r2SCAN+rVV10 gives Ba-doped m-ZrO2 (P21/c), 6.25 cat% Ba, with 3.12% compensating O vacancies (zero stress, one Zr30Ba2O62 special quasirandom structure (SQS)) (remark: not checked against measurements) an average ion-clamped dielectric constant ε_∞ of 4.85.